DFT results

At the PBEsol level, the (100) surface of Sc3In2AlN6 in C2/m (9.5 Å film) shows an avg. NN distance r_NN of 2.129 Å, a slab thickness between the outermost nuclei of 7.830 Å and a minimum atomic pair distance r_min of 2.009 Å.
According to PBEsol, the (0001) facet of ε-indium sulfide (11.7 Å slab) has an avg. NN distance r_NN of 2.556 Å, a slab thickness between the outermost nuclei of 9.023 Å and a minimum atomic pair distance r_min of 2.488 Å.
At the PBEsol level, the (010) facet of orthorhombic HfPtSi2 in Pmc21 (6.8 Å slab) shows an avg. NN distance r_NN of 2.502 Å, a slab thickness between the outermost nuclei of 5.793 Å and a minimum atomic pair distance r_min of 2.465 Å.
At the PBE level, the (110) surface of RbKBrI in P4/mmm (3.5 Å film) shows an avg. NN distance r_NN of 3.538 Å, a slab thickness between the outermost nuclei of 0.000 Å and a minimum atomic pair distance r_min of 3.538 Å.
At the PBE level, the (100) facet of orthorhombic TiCoSi in Pnma (9.2 Å slab) shows an avg. NN distance r_NN of 2.341 Å, a slab thickness between the outermost nuclei of 8.835 Å and a minimum atomic pair distance r_min of 2.194 Å.
According to PBEsol, the (001) facet of cubic iron (Fe) in Fm-3m (8.5 Å slab) (remark: doubtful) has an avg. NN distance r_NN of 2.368 Å, a slab thickness between the outermost nuclei of 6.707 Å and a minimum atomic pair distance r_min of 2.355 Å.
At the rev-vdW-DF2 level, a sheet of GeSb2Se2Te2 in R3m (2 layers) shows an avg. NN distance r_NN of 2.889 Å, a height difference Δz between the highest and lowest atoms of 23.49 Å and an average spacing between adjacent layers of 13.02 Å.
At the PBE level, the (110) facet of delta-titanium nitride (7.5 Å slab) shows an avg. NN distance r_NN of 2.030 Å, a slab thickness between the outermost nuclei of 5.944 Å and a minimum atomic pair distance r_min of 1.986 Å.
According to PBEsol, the (11-20) surface of L11 CoPt in R-3m (8.0 Å film) has an avg. NN distance r_NN of 2.503 Å, a slab thickness between the outermost nuclei of 6.623 Å and a minimum atomic pair distance r_min of 2.414 Å.
At the PBE level, the (11-20) surface of NiAuSn2 in P-3m1 (4.2 Å film) shows an avg. NN distance r_NN of 2.586 Å, a slab thickness between the outermost nuclei of 2.903 Å and a minimum atomic pair distance r_min of 2.556 Å.
According to PBEsol, the (11-20) facet of rhombohedral RuIr in R-3m (4.0 Å slab) has an avg. NN distance r_NN of 2.513 Å, a slab thickness between the outermost nuclei of 2.477 Å and a minimum atomic pair distance r_min of 2.436 Å.
According to PBE, the (010) facet of orthorhombic TaMo5 in Cmmm (20.2 Å slab) has an avg. NN distance r_NN of 2.717 Å, a slab thickness between the outermost nuclei of 18.00 Å and a minimum atomic pair distance r_min of 2.651 Å.
At the rVV10 level, a (100) slab of indium antimonide (InSb) (ca. 12 Å thick, outermost antimony exchanged for arsenic) shows an avg. NN distance r_NN of 2.991 Å, a height difference Δz between the highest and lowest atoms of 9.606 Å and a distance from a substituted site to the nearest host atom in the film of 2.964 Å.
According to PBE, the (11-20) surface of ScGaO3 in R-3 (7.8 Å film) has an avg. NN distance r_NN of 1.947 Å, a slab thickness between the outermost nuclei of 7.007 Å and a minimum atomic pair distance r_min of 1.836 Å.
At the PBE+D3(BJ) level, a 2D sheet of monoclinic FeNbSe4 in Cm (5-layer stack) (remark: doubtful) shows an avg. NN distance r_NN of 2.439 Å, a height difference Δz between the highest and lowest atoms of 28.40 Å and an average spacing between adjacent layers of 6.249 Å.
At the PBEsol level, the (010) surface of Al3P2As in Imm2 (11.7 Å film) shows an avg. NN distance r_NN of 2.360 Å, a slab thickness between the outermost nuclei of 10.18 Å and a minimum atomic pair distance r_min of 2.330 Å.